Calculated properties

Within PBEsol, Ta6FeAlGa (P-6, hexagonal) (uniaxial strain ε = +1% along [0001]) is found to have a density of states within about 0.2 eV of the Fermi energy of 0.595 states/eV per atom, a strain energy of 0.579 meV/atom and a uniaxial stress (tension positive) of 1.296 GPa. Within PBEsol, Ag2CuAlTe4 (I-4, tetragonal) is found to have an average volume per atom of 28.4 Å³/atom. Within PBEsol, Co3Ru (P-6m2, hexagonal) is found to have an element-resolved orbital moment for the most magnetic element of 0.065 Bohr magnetons. Within MACE-MPA-0 (machine-learned potential), CsErO2 (R-3m, rhombohedral) is found to have a lowest q = 0 optical phonon frequency ν_opt (minus sign if imaginary) of 44.00 1/cm. Within r2SCAN, NiPd2Sn4 (Cm) (-4.5% biaxial strain in the (010) plane) is found to have an a of 12.07 Å, a unit cell dimension b of 4.387 Å, a c of 5.167 Å, a ρ_calc of 9.363 g/cm^3, a nearest-neighbor distance averaged over all atoms of 2.627 Å and a minimum first-shell distance around Ni of 2.618 Å. Within BEEF-vdW, CoNiZnO4 (Imma, orthorhombic) is found to have a density of states within about 0.4 eV of the Fermi energy of 0.322 states/eV per atom, a near-EF spin polarization of 76.42 % and a largest on-site spin moment of 0.827 Bohr magnetons. Within HSE06, LaPdPtGe2 (I-4m2, tetragonal) is found to have a density of states within about 0.2 eV of the Fermi energy of 0.431 states/eV per atom, a VRH shear modulus G of 46.80 GPa, a VRH-averaged elastic modulus E of 124.3 GPa, a C11 of 192.0 GPa, a C12 of 64.11 GPa and a C13 of 95.04 GPa. MnCoNi2Al4 (P4/mmm, tetragonal) was studied in PBEsol+DMFT, where its largest paramagnetic-state d-shell local moment at long times equals 0.789 Bohr magnetons, its largest instantaneous d-shell magnetic moment equals 1.947 Bohr magnetons and its quasiparticle mass enhancement equals 1.544.